DFT-LDA predicts that scheelite-type barium tungsten oxide (space group I4₁/a) has a computed widest gap near the Fermi level of 4.553 eV and a computed gap between filled and empty levels of 4.553 eV. r2SCAN+rVV10 predicts that Sn at the Sb position (site 4 of 5) in Ga₃Al₃PSb₅ (space group Pmm2) (substituted fraction x = 1/10) has a computed widest gap near the Fermi level of 0.331 eV and a computed gap between filled and empty levels of 0.000 eV. HISS+SOC gives a neutral Se vacancy (site 4 of 4) in Mg₂Pb₅Se₇ (space group P1̄) (28-atom host supercell) (remark: doubtful) a computed widest gap near the Fermi level of 0.266 eV. HISS predicts that N at the O position (2-fold site) in K₂H₆CoP₂O₈ (space group C2/m) (substituted fraction x = 1/16) has a computed widest gap near the Fermi level of 3.479 eV, a computed gap between filled and empty levels of 3.479 eV, a net spin moment of the cell of 5 μB and a largest spin moment on one atom of 2.744 μB.